{"formula": "monoclinic HfO2", "sg": "P21/c", "case": "Ca on Hf's site next to N on O's site, charge +1, spin 1, on the O site with 3 Hf at a mean 2.08 Å, about C1 symmetry, nucleus: Hf with 6 O at 2.04 to 2.20 Å and 1 N at 2.30 Å, 2.3 Å from the atom with the most spin", "xc": "PBEsol on HSE06 geometries", "net spin within the atom's Voronoi cell [electrons]": 0.021}
{"formula": "monoclinic ZrO2", "sg": "#14", "case": "pair made of niobium replacing zirconium and an oxygen monovacancy, charge +2, spin 1/2, on the O site with 3 Zr at a mean 2.09 Å, about C1 symmetry, nucleus: Zr with 6 O at 2.04 to 2.24 Å, 3.57 Å from the atom with the most spin", "xc": "HSE06", "net spin within the atom's Voronoi cell [electrons]": 0.047, "s-projected spin magnetization within the atom's PAW sphere [electrons]": 0.001, "integrated p spin density inside the atomic PAW sphere [electrons]": 0.001, "integrated d spin density inside the atomic PAW sphere [electrons]": 0.021}